First-principles data

rhombohedral CaCu<sub>2</sub>Si (space group R-3m)
functional: LDA
Debye temperature from elastic wave velocities: 395.0 K

monoclinic In<sub>2</sub>MnZr<sub>2</sub>S<sub>6</sub> (space group C2/m), Cu<sub>i</sub><sup>0</sup>, supercell size: 33 atoms
functional: PBEsol+DMFT
remark: not the ground state
long-time d-shell moment in the paramagnet (maximum over sites): 4.724 μ_B
maximum short-time (τ = 0) d-shell moment: 4.754 μ_B